DFT results

r2SCAN+SOC predicts that hole transport in AlTl2F5 in Cmcm has a Seebeck coefficient at room temperature and a carrier concentration of 1e+18 cm⁻³ of 530 uV/K, a Seebeck coefficient at room temperature and a carrier concentration of 1e+19 cm⁻³ of 334 uV/K, a Seebeck coefficient at room temperature and a carrier concentration of 1e+20 cm⁻³ of 153 uV/K and a Seebeck coefficient at room temperature and a carrier concentration of 1e+21 cm⁻³ of 47 uV/K.
r2SCAN+SOC gives hole transport in ScAg5F8 in C2 (remark: The undoped crystal's own electrons and holes change the coefficient by 10 μV/K or more up to 10¹⁹ per cm³ at 900 K, and the second set's often at heavier doping and lower temperature too. Those values, of which some even have their sign reversed, hang on the gap, and on giving electrons and holes the same relaxation time. r2SCAN usually makes a gap too narrow. HSE06 gives these bands a gap of 2.71 eV; The holes are so heavy that they may hop rather than move in bands, which the calculation assumes) a Seebeck coefficient at room temperature and a carrier concentration of 1e+18 cm⁻³ of 762 uV/K, a Seebeck coefficient at room temperature and a carrier concentration of 1e+19 cm⁻³ of 564 uV/K, a Seebeck coefficient at room temperature and a carrier concentration of 1e+20 cm⁻³ of 366 uV/K and a Seebeck coefficient at room temperature and a carrier concentration of 1e+21 cm⁻³ of 170 uV/K.
r2SCAN+SOC predicts that holes in SrCa(O2)2 in C2/m has a Seebeck coefficient at room temperature and a carrier concentration of 1e+18 cm⁻³ of 720 uV/K, a Seebeck coefficient at room temperature and a carrier concentration of 1e+19 cm⁻³ of 522 uV/K, a Seebeck coefficient at room temperature and a carrier concentration of 1e+20 cm⁻³ of 325 uV/K and a Seebeck coefficient at room temperature and a carrier concentration of 1e+21 cm⁻³ of 143 uV/K.
HSE06+SOC predicts that electrons in the conduction band of Hg3MgTe4 in P-43m has a Seebeck coefficient at room temperature and a carrier concentration of 1e+18 cm⁻³ of -136 uV/K and a Seebeck coefficient at room temperature and a carrier concentration of 1e+19 cm⁻³ of -45 uV/K.
r2SCAN+SOC gives electrons in the conduction band of TaSc3O7 in C2221 a Seebeck coefficient at room temperature and a carrier concentration of 1e+18 cm⁻³ of -609 uV/K, a Seebeck coefficient at room temperature and a carrier concentration of 1e+19 cm⁻³ of -412 uV/K, a Seebeck coefficient at room temperature and a carrier concentration of 1e+20 cm⁻³ of -229 uV/K and a Seebeck coefficient at room temperature and a carrier concentration of 1e+21 cm⁻³ of -101 uV/K.
HSE06+SOC gives electrons in the conduction band of AlNb4C3 in P63/mmc a Seebeck coefficient at room temperature and a carrier concentration of 1e+18 cm⁻³ of -13 uV/K, a Seebeck coefficient at room temperature and a carrier concentration of 1e+19 cm⁻³ of -13 uV/K, a Seebeck coefficient at room temperature and a carrier concentration of 1e+20 cm⁻³ of -13 uV/K and a Seebeck coefficient at room temperature and a carrier concentration of 1e+21 cm⁻³ of -14 uV/K.
r2SCAN+SOC gives hole transport in Zn2P2S6 in C2/m a Seebeck coefficient at room temperature and a carrier concentration of 1e+18 cm⁻³ of 566 uV/K, a Seebeck coefficient at room temperature and a carrier concentration of 1e+19 cm⁻³ of 369 uV/K, a Seebeck coefficient at room temperature and a carrier concentration of 1e+20 cm⁻³ of 186 uV/K and a Seebeck coefficient at room temperature and a carrier concentration of 1e+21 cm⁻³ of 54 uV/K.
HSE06+SOC gives electrons in the conduction band of ZnCN2 in I-42d a Seebeck coefficient at room temperature and a carrier concentration of 1e+18 cm⁻³ of -462 uV/K, a Seebeck coefficient at room temperature and a carrier concentration of 1e+19 cm⁻³ of -268 uV/K, a Seebeck coefficient at room temperature and a carrier concentration of 1e+20 cm⁻³ of -102 uV/K and a Seebeck coefficient at room temperature and a carrier concentration of 1e+21 cm⁻³ of -27 uV/K.
HSE06+SOC predicts that hole transport in Sc2OSe2 in C2/m has a Seebeck coefficient at room temperature and a carrier concentration of 1e+18 cm⁻³ of 446 uV/K, a Seebeck coefficient at room temperature and a carrier concentration of 1e+19 cm⁻³ of 254 uV/K, a Seebeck coefficient at room temperature and a carrier concentration of 1e+20 cm⁻³ of 104 uV/K and a Seebeck coefficient at room temperature and a carrier concentration of 1e+21 cm⁻³ of 50 uV/K.
HSE06+SOC predicts that holes in Ag2InBS4 in I-4 has a Seebeck coefficient at room temperature and a carrier concentration of 1e+18 cm⁻³ of 587 uV/K, a Seebeck coefficient at room temperature and a carrier concentration of 1e+19 cm⁻³ of 390 uV/K, a Seebeck coefficient at room temperature and a carrier concentration of 1e+20 cm⁻³ of 206 uV/K and a Seebeck coefficient at room temperature and a carrier concentration of 1e+21 cm⁻³ of 84 uV/K.
r2SCAN+SOC predicts that electrons in the conduction band of Cd4HgO5 in C2/m (remark: The undoped crystal's own electrons and holes change the coefficient by 10 μV/K or more up to 10²⁰ per cm³ at 300 K, up to 10²⁰ at 600 K and up to 10²⁰ at 900 K, and the second set's often at heavier doping and lower temperature too. Those values, of which some even have their sign reversed, hang on the overlap, and on giving electrons and holes the same relaxation time. r2SCAN can close a real gap) has a Seebeck coefficient at room temperature and a carrier concentration of 1e+18 cm⁻³ of 37 uV/K, a Seebeck coefficient at room temperature and a carrier concentration of 1e+19 cm⁻³ of 34 uV/K and a Seebeck coefficient at room temperature and a carrier concentration of 1e+20 cm⁻³ of -1 uV/K.
HSE06+SOC gives holes in Sr3GeO in Imma a Seebeck coefficient at room temperature and a carrier concentration of 1e+18 cm⁻³ of 326 uV/K, a Seebeck coefficient at room temperature and a carrier concentration of 1e+19 cm⁻³ of 167 uV/K, a Seebeck coefficient at room temperature and a carrier concentration of 1e+20 cm⁻³ of 74 uV/K and a Seebeck coefficient at room temperature and a carrier concentration of 1e+21 cm⁻³ of 25 uV/K.
HSE06+SOC predicts that hole transport in cubic perovskite AlLaO3 has a Seebeck coefficient at room temperature and a carrier concentration of 1e+18 cm⁻³ of 708 uV/K, a Seebeck coefficient at room temperature and a carrier concentration of 1e+19 cm⁻³ of 510 uV/K, a Seebeck coefficient at room temperature and a carrier concentration of 1e+20 cm⁻³ of 316 uV/K and a Seebeck coefficient at room temperature and a carrier concentration of 1e+21 cm⁻³ of 143 uV/K.
r2SCAN+SOC predicts that electrons in the conduction band of monoclinic Ag2CO3 (remark: The undoped crystal's own electrons and holes change the coefficient by 10 μV/K or more up to 10¹⁹ per cm³ at 900 K, and the second set's often at heavier doping and lower temperature too. Those values hang on the gap, and on giving electrons and holes the same relaxation time. r2SCAN usually makes a gap too narrow. HSE06 gives these bands a gap of 1.87 eV) has a Seebeck coefficient at room temperature and a carrier concentration of 1e+18 cm⁻³ of -479 uV/K, a Seebeck coefficient at room temperature and a carrier concentration of 1e+19 cm⁻³ of -284 uV/K, a Seebeck coefficient at room temperature and a carrier concentration of 1e+20 cm⁻³ of -112 uV/K and a Seebeck coefficient at room temperature and a carrier concentration of 1e+21 cm⁻³ of -28 uV/K.
r2SCAN+SOC gives electrons in the conduction band of SnMgBi2O6 in R3 a Seebeck coefficient at room temperature and a carrier concentration of 1e+18 cm⁻³ of -576 uV/K, a Seebeck coefficient at room temperature and a carrier concentration of 1e+19 cm⁻³ of -379 uV/K, a Seebeck coefficient at room temperature and a carrier concentration of 1e+20 cm⁻³ of -193 uV/K and a Seebeck coefficient at room temperature and a carrier concentration of 1e+21 cm⁻³ of -58 uV/K.
r2SCAN+SOC gives electrons in the conduction band of BiTeSe3 in P21/m (remark: The undoped crystal's own electrons and holes change the coefficient by 10 μV/K or more up to 10²¹ per cm³ at 300 K, up to 10²¹ at 600 K and up to 10²¹ at 900 K, and the second set's often at heavier doping and lower temperature too. Those values hang on the overlap, and on giving electrons and holes the same relaxation time. r2SCAN can close a real gap. HSE06 gives these bands no gap) a Seebeck coefficient at room temperature and a carrier concentration of 1e+18 cm⁻³ of -1 uV/K, a Seebeck coefficient at room temperature and a carrier concentration of 1e+19 cm⁻³ of -1 uV/K, a Seebeck coefficient at room temperature and a carrier concentration of 1e+20 cm⁻³ of -2 uV/K and a Seebeck coefficient at room temperature and a carrier concentration of 1e+21 cm⁻³ of -5 uV/K.